First-principles data

| Compound | Case | Method | Remark | Result |
|---|---|---|---|---|
| dicobalt hexacarbonyl tert-butylacetylene adsorbed on β-Si3N4(0001) with 6.0 OH and 6.0 NH per nm² | associative (non-dissociative) adsorption at 0.67 nm⁻² | r2SCAN+rVV10 | the surface is metastable, as it has a lower form | shortest nonbonded distance from adsorbate C to surface O 2.98 Å; largest change in Co-C bond length on adsorption 0.010 Å |
| CF2 adsorbed on bare α-quartz SiO2(0001), closed by siloxane bridges | coverage 0.70 per nm², intact | r2SCAN+rVV10 | - | shortest nonbonded distance from adsorbate C to surface O 3.12 Å; largest change in C-F bond length on adsorption 0.001 Å |